First-principles data

Within MACE-MPA-0 (machine-learned potential), monoclinic Sr2HgO2Br2 (space group C2/m) is found to have a bulk elastic modulus of 38 GPa.